DFT results

With PBE+D3(BJ), we obtain for MoReS2Te2 in P3m1, no. 156 ((0001)-plane biaxial strain: -1%) a lattice constant a of 3.245 Å, a lattice constant c of 12.91 Å, a density of 8.487 g/cm³, a mean distance to the nearest neighbour of 2.499 Å, a shortest distance from Mo to its first shell of neighbours of 2.400 Å and a longest distance from Mo to its first shell of neighbours of 2.703 Å.
Calculations on AlInAsP in Pmm2, no. 25 with GGA-PBEsol (remark: without LO-TO splitting) yield a highest zone-center phonon of 399 cm-1.
With PET-OMAD-S (machine-learned potential), we obtain for cubic sodium selenoantimonate a lowest optical phonon at the zone centre (negative if imaginary) of 60.91 cm⁻¹.
With MACE-MPA-0 (machine-learned potential), we obtain for silver tungsten oxide (AgWO3) in Pm-3m, no. 221 a volume of 13 Å³/atom.